Calculated properties

Q: What does r2SCAN give for MgZnGeS4 in I-4, no. 82?
A: The one-third of the trace of the high-frequency dielectric tensor is 5.031, the direction-averaged n(0) is 2.243 and the double refraction (n_e − n_o) is 0.079.